First-principles data

As measured, unstrained ZnO (wurtzite, P63mc) has a hole mass of 0.59 m_e (single value). With PBEsol, we obtain for ZnO (space group F-43m) (+3% biaxial strain in the (111) plane, other dimensions held) a hole effective mass mh* harmonically averaged over directions of 0.314 mₑ, a strain energy Es of 20.15 meV atom⁻¹ and an average in-plane stress (tensile positive) of 8.864 GPa. With r2SCAN, we obtain for Ti2PbBa3O9 (space group P4mm) (15 GPa) a hole effective mass mh* harmonically averaged over directions of 0.511 mₑ. With LDA, we obtain for a sheet of SnGeSb4Te8 (+4% biaxial strain in its plane) (remark: doubtful: the gap is so narrow that the bands may be inverted) a hole effective mass mh* harmonically averaged over directions of 0.439 mₑ. Calculations on PbHfSr2O6 (space group P4/mmm) with PBE (remark: doubtful) yield a hole effective mass mh* harmonically averaged over directions of 0.600 mₑ. Calculations on Al2Ga4P5As (space group Pmm2) with PBEsol yield a hole effective mass mh* harmonically averaged over directions of 0.233 mₑ, a Voigt–Reuss–Hill shear modulus of 48.80 GPa, a Hill Young's modulus EH of 122.4 GPa, a VRH Poisson's ratio of 0.254 and a calculated Vickers hardness (empirical relation) of 7.368 GPa. Calculations on wurtzite-derived orthorhombic zinc tin nitride (space group Pna2_1) with rev-vdW-DF2 (remark: doubtful: the gap is so narrow that the bands may be inverted) yield a hole effective mass mh* harmonically averaged over directions of 0.107 mₑ. Calculations on Al2BiScO6 (space group R3) with PBE yield a hole effective mass mh* harmonically averaged over directions of 1.647 mₑ. With PBEsol, we obtain for Ga3Y2N5 (space group I4/mmm) (remark: doubtful) a hole effective mass mh* harmonically averaged over directions of 0.408 mₑ. With PBE, we obtain for a freestanding sheet of Al2SeS (+1% equibiaxial in-plane strain) a hole effective mass mh* harmonically averaged over directions of 2.620 mₑ, a strain energy Es of 1.656 meV atom⁻¹ and a mean normal membrane stress (tension positive) of 0.936 N/m. With PBEsol, we obtain for ScGaN2 (space group R-3m) (-1.5% uniaxial strain along [0001]) a hole effective mass mh* harmonically averaged over directions of 0.643 mₑ. With revPBE, we obtain for Au3AgO2 (space group R-3m) (+1.5% biaxial strain parallel to (0001), zero out-of-plane strain) a hole effective mass mh* harmonically averaged over directions of 0.473 mₑ, a strain energy Es of 3.810 meV atom⁻¹ and an average in-plane stress (tensile positive) of 1.933 GPa. With PBEsol, we obtain for Mg3Cd2O5 (space group I4/mmm) a hole effective mass mh* harmonically averaged over directions of 0.662 mₑ. In experiments on unstrained SiC (alpha, wurtzite, P63mc), the hole mass is 1 m_e (300 K). Calculations on wurtzite carborundum (-2.25% strain along the [11-20] axis, no transverse cell relaxation) with PBEsol yield a hole effective mass mh* harmonically averaged over directions of 0.696 mₑ, a strain energy Es of 8.620 meV atom⁻¹ and an axial stress under uniaxial loading (tensile positive) of -12.01 GPa. With LDA, we obtain for tetragonal potassium niobium oxide (remark: doubtful) a hole effective mass mh* harmonically averaged over directions of 1.484 mₑ. With PBE, we obtain for InGaO3 (space group R-3c) a hole effective mass mh* harmonically averaged over directions of 1.352 mₑ. Calculations on zinc silicon nitride (ZnSiN2) (space group R3m) with PBE+D3(BJ) yield a hole effective mass mh* harmonically averaged over directions of 0.572 mₑ, a Voigt–Reuss–Hill shear modulus of 92.42 GPa, a Hill Young's modulus EH of 236.8 GPa, an elastic stiffness coefficient c11 of 326.7 GPa and an elastic stiffness coefficient c12 of 116.4 GPa. Calculations on MgSnGe2O7 (space group C2) with PBEsol (remark: doubtful) yield a hole effective mass mh* harmonically averaged over directions of 2.745 mₑ. Calculations on Sr2BiTaO6 (space group Pmm2) (on the lattice of Ba2BiTaO6) with PBE (remark: doubtful) yield a hole effective mass mh* harmonically averaged over directions of 1.085 mₑ. Calculations on Ti2ZrPb3O9 (space group Pmm2) (+2% biaxial strain parallel to (100), zero out-of-plane strain) with PBEsol (remark: doubtful) yield a hole effective mass mh* harmonically averaged over directions of 0.548 mₑ. With GFN1-xTB (tight binding), we obtain for SnSi5C6 (space group P3m1) a hole effective mass mh* harmonically averaged over directions of 1.214 mₑ, a Voigt–Reuss–Hill shear modulus of 124.3 GPa, a Hill Young's modulus EH of 309.1 GPa, an elastic stiffness coefficient c11 of 397.1 GPa and an elastic stiffness coefficient c12 of 127.8 GPa. Calculations on Zn2TlNaF6 (space group Pmm2) (5 GPa) with SCAN (remark: doubtful) yield a hole effective mass mh* harmonically averaged over directions of 1.169 mₑ. Calculations on HgPbSSe (space group R3m) with PBEsol yield a hole effective mass mh* harmonically averaged over directions of 0.517 mₑ. With PBE, we obtain for ZrSi2O6 (space group C222) (remark: doubtful) a hole effective mass mh* harmonically averaged over directions of 2.014 mₑ. Calculations on PbFCl-type SrFI with rev-vdW-DF2 (remark: doubtful) yield a hole effective mass mh* harmonically averaged over directions of 0.895 mₑ. Calculations on TiZrBa2O6 (space group P4/mmm) (+4.5% uniaxial deformation along [001]) with LDA (remark: doubtful) yield a hole effective mass mh* harmonically averaged over directions of 1.420 mₑ. Calculations on Mg6As2BiSb (space group Ama2) with PBE (remark: doubtful: the gap is so narrow that the bands may be inverted) yield a hole effective mass mh* harmonically averaged over directions of 0.172 mₑ. With LDA, we obtain for Ge3Si2 (space group R3m) (-2.4% biaxial strain parallel to (0001), zero out-of-plane strain) (remark: doubtful: the gap is so narrow that the bands may be inverted) a hole effective mass mh* harmonically averaged over directions of 0.106 mₑ. With PBEsol, we obtain for Zr2SiN4 (space group Imma) a hole effective mass mh* harmonically averaged over directions of 0.565 mₑ. With r2SCAN, we obtain for Mg4SSeTe2 (space group P-42m) (remark: doubtful) a hole effective mass mh* harmonically averaged over directions of 0.655 mₑ. With PBEsol, we obtain for InSc2Y2N5 (space group R3m) a hole effective mass mh* harmonically averaged over directions of 0.411 mₑ. Calculations on Sn3GeSi2N8 (space group Pm) with GLLB-SC (remark: doubtful) yield a hole effective mass mh* harmonically averaged over directions of 2.159 mₑ. With PBEsol, we obtain for AlGaAs2 (space group Cm) (-1.6% uniaxial deformation along [100]) a hole effective mass mh* harmonically averaged over directions of 0.160 mₑ, a strain energy Es of 2.269 meV atom⁻¹ and an axial stress under uniaxial loading (tensile positive) of -1.961 GPa.